Computed values

Compound, System, Method, Remark, log10(k_d/s⁻¹) for desorption at 200 °C, log10(k_d/s⁻¹) for desorption at 300 °C, log10(k_d/s⁻¹) for desorption at 400 °C
cod adsorbed on Ir(100), "cod: 1,5-cyclooctadiene", detailed balance with unit sticking on optB88-vdW//rev-vdW-DF2, the same calculation in rev-vdW-DF2 missed its lab check on binding energies, -10.1, -5.0, -1.5